DFT results

Within r²SCAN, tetragonal Al₃Ru₂Co (P4/mmm, #123) is found to have an imaginary part of the interband dielectric function at 3 eV of 9.9 and an imaginary part of the interband dielectric function at 5 eV of 5.7.